compound	symmetry	functional	volume-normalized absorption cross section of a small nanosphere in water (400–700 nm) [μm²/μm³]	volume-normalized absorption cross section of a small nanosphere in water (700–1350 nm) [μm²/μm³]
CeCu2Zn3	P6/mmm	DFT-r2SCAN	25	4.5
Cu4Zn3	R-3	DFT-r2SCAN	32	0.44
orthorhombic AgBi2F11	Ibam, #72	DFT-r2SCAN	22	9.1
ZrMnFe	Imma	DFT-r2SCAN	13	4.2
Zr2AuAl	I4/mmm	DFT-r2SCAN	17	6.9
ScAg5Zn6	Immm	DFT-r2SCAN	14	2.7
tetragonal Sr3MgZn2	P4/mmm, #123	DFT-r2SCAN	37	7.5
La8SnBi3Te4	R-3m	r2SCAN+rVV10	12	6.7
monoclinic Au2ZnSn	P2_1/m, #11	DFT-r2SCAN	11	1.7
La2AuZn	Pmma	DFT-r2SCAN	25	5.9
orthorhombic Y6Ru2In	Immm, #71	DFT-r2SCAN	16	4.8
rhombohedral Zr2SbSe2	R-3m, #166	r2SCAN+rVV10	14	7.9
tetragonal YSc3Ir4	P4/mmm, #123	DFT-r2SCAN	23	3.7
rhombohedral CrRh2Pd	R-3m, #166	DFT-r2SCAN	9.3	2.4
Sc11Rh4Al9	Cmmm	DFT-r2SCAN	16	5.4
tetragonal Ba2AgGa3Ge4	P-4m2, #115	DFT-r2SCAN	13	5.6
tetragonal CaAgZn3	I4mm, #107	DFT-r2SCAN	22	2.3
La3Pd3Zn	Cmcm	DFT-r2SCAN	23	4.9
BaAgSi	P213	DFT-r2SCAN	15	7.5
PrAg2Ge2	I4/mmm	DFT-r2SCAN	17	6.4
hexagonal Ca2Au6Sn3	P-62m, #189	DFT-r2SCAN	23	4.3
tetragonal Mg3Pd12Te	P4/mmm, #123	DFT-r2SCAN	16	4.7
orthorhombic La3Pt2Sn3	Cmcm, #63	DFT-r2SCAN	15	5.4
tetragonal Zr5SnSb2	I4/mcm, #140	DFT-r2SCAN	15	6.0